{"formula": "a 5-layer stack of BN in Ab Ca Ac Ca Ac stacking", "case": "sites lettered from the bottom, anions in capitals", "xc": "rev-vdW-DF2", "remark": "not checked against measurements", "valence band maximum with respect to the top-surface vacuum level [eV]": -6.032, "conduction band minimum relative to the top vacuum level [eV]": -1.799}
{"formula": "amorphous InGaO_x (In/Ga = 1/1)", "case": "O atom (bonded to 3 Ga; 2.69 Å from the defect) at an O vacancy holding one H (charge -1; as H on metal; the missing O was bonded to 1 In and 2 Ga; nearest metals Ga at 1.9 Å, Ga at 2.0 Å, In at 2.2 Å, In at 3.1 Å and Ga at 3.2 Å)", "xc": "LAK on r2SCAN geometries", "remark": "such values missed their lab check; a learned potential made the glass; it may ionize in a larger cell; metals trap two of the electrons, and in HSE06 such forms are almost never as stable as charge +1", "C_Q (e²qQ/h) of ¹⁷O [MHz]": 5.65}
{"formula": "TiSi₂", "sg": "Fddd", "case": "nickel diffusing by the vacancy mechanism, on Si's site, paired with a vacancy of Si, axes a < b < c", "xc": "r2SCAN meta-GGA", "remark": "not checked against measurements", "solute–vacancy binding energy (positive = attractive) [eV]": 0.46}
{"formula": "monoclinic HfO₂", "case": "(Zr_Hf–V_O) defect complex, on the O site with 3 Hf neighbours at a mean 2.08 Å, net spin 0 μB at charge +2 and 1 μB at charge +1", "xc": "r2SCAN meta-GGA", "remark": "such values missed their lab check", "reorganisation energy λ for q = +2, starting at the q = +1 equilibrium geometry [eV]": 1.15, "dimensionless Huang–Rhys coupling constant S for the defect relaxing in charge state +2 from its charge +1 geometry": 36, "effective vibrational quantum ħΩ at charge +2 along the generalized coordinate Q between charge states +2 and +1 [meV]": 27, "reorganisation energy λ for q = +1, starting at the q = +2 equilibrium geometry [eV]": 1.12, "dimensionless Huang–Rhys coupling constant S for the defect relaxing in charge state +1 from its charge +2 geometry": 34, "effective vibrational quantum ħΩ at charge +1 along the generalized coordinate Q between charge states +2 and +1 [meV]": 27}
{"formula": "amorphous InZnO_x (In/Zn = 1/3)", "case": "Zn atom (neighbours O at 1.98, 2.00, 2.03 and 2.06 Å; nearest metal Zn at 2.81 Å; 2.42 Å from the defect) at interstitial H (charge +1; as a hydroxyl; nearest metals Zn at 2.4 Å, Zn at 2.4 Å, Zn at 2.4 Å, In at 2.5 Å and In at 2.7 Å)", "xc": "LAK on r2SCAN geometries", "remark": "such values missed their lab check; a learned potential made the glass", "zinc-67 quadrupolar coupling C_Q [MHz]": 21.5, "quadrupolar asymmetry parameter η_Q": 0.02}
{"formula": "PbTe", "sg": "Fm-3m", "case": "slip by 1/2[110] on (001), between atomic planes 3.27 Å apart", "xc": "HSE06 on r2SCAN geometries", "remark": "not checked against measurements", "unstable stacking fault energy γ_usf with relaxation only normal to the slip plane [mJ/m²]": 298}
{"formula": "Na adatom on a free-standing 1T-TiS₂ monolayer containing a single top-layer S vacancy", "xc": "RPBE on r2SCAN+rVV10 geometries", "remark": "not checked against measurements", "penetration barrier from above, relative to the landing site [eV]": 3.76, "E_a for penetration of the sheet from below, from the landing site [eV]": 3.73}
{"formula": "hydroxylated (0001) surface of wurtzite ZnO with 5.6 bridging OH groups per nm²", "case": "band of the antisymmetric Si-C stretch of CH3 bonded to Si (mixed with the rock of CH3 bonded to Si; one mode per cell) at the reacting site after the step O-H* + SiMe3(NMe2) → O-SiMe3* + HNMe2, 1.1 nm² cell", "xc": "rev-vdW-DF2", "remark": "not checked against measurements; the slab has an unscreened polarization field; the product may have lower forms", "out-of-plane IR intensity per cell [km/mol]": 0.3}
{"formula": "ZnInGaO₄", "sg": "R3m", "case": "point defect Au_Zn, ordered model, charge +1, no free-carrier scattering, 1e20 defects/cm³", "xc": "r2SCAN + T-matrix and Boltzmann transport", "remark": "this method missed its lab check on dopants that give free carriers; the defect's scattering is probably a little low; the real, disordered material conducts heat much less well", "mean phonon scattering rate at 0.5 THz due solely to defect-induced IFC changes [ns⁻¹]": 0.018, "mean phonon scattering rate at 1 THz due solely to defect-induced IFC changes [ns⁻¹]": 0.29, "mean phonon scattering rate at 1.5 THz due solely to defect-induced IFC changes [ns⁻¹]": 1.7, "mean phonon scattering rate at 2 THz due solely to defect-induced IFC changes [ns⁻¹]": 6.5, "mean phonon scattering rate at 3 THz due solely to defect-induced IFC changes [ns⁻¹]": 55, "mean phonon scattering rate at 4 THz due solely to defect-induced IFC changes [ns⁻¹]": 55}
{"formula": "the reaction SiHOH* → OH* + SiH* on Ru(10-11)", "xc": "harmonic transition-state theory on rev-vdW-DF2", "remark": "this method missed its lab check on barriers", "log10 of the rate constant of the forward reaction in s⁻¹ at 200 °C": 4.5, "log10 of the rate constant of the forward reaction in s⁻¹ at 300 °C": 5.8, "log10 of the rate constant of the forward reaction in s⁻¹ at 400 °C": 6.8, "log10(k_rev/s⁻¹) at 300 °C, per site at unit coverages": 5.6}
{"formula": "monoclinic ZrO2", "sg": "P21/c", "case": "Re on Zr's site, net spin 1 μB at charge -2 and 0 μB at charge -3", "xc": "DD-r2SCAN", "remark": "one charge is never the lowest (negative U); the spin is unsure; one vibration describes it poorly; such values missed their lab check", "dimensionless Huang–Rhys coupling constant S for the defect relaxing in charge state -2 from its charge -3 geometry": 42, "effective vibrational quantum ħΩ at charge -2 along the generalized coordinate Q between charge states -2 and -3 [meV]": 19, "dimensionless Huang–Rhys coupling constant S for the defect relaxing in charge state -3 from its charge -2 geometry": 39, "effective vibrational quantum ħΩ at charge -3 along the generalized coordinate Q between charge states -2 and -3 [meV]": 24}
{"formula": "two-atom system of uncharged C and Hg in free space", "case": "lowest electronic state found, spin-unrestricted", "xc": "scalar-relativistic r2SCAN", "expectation value of S² at a separation of 0.2 Å": 0.00, "expectation value of S² at a separation of 0.25 Å": 0.00, "expectation value of S² at a separation of 0.3 Å": 0.00, "expectation value of S² at a separation of 0.35 Å": 0.00, "expectation value of S² at a separation of 0.4 Å": 0.00, "expectation value of S² at a separation of 0.45 Å": 0.00}